SevenNet-l3i5 (machine-learned potential) run on cubic Pd3Al [Pm-3m] finished: volume = 15.0 Å³ per atom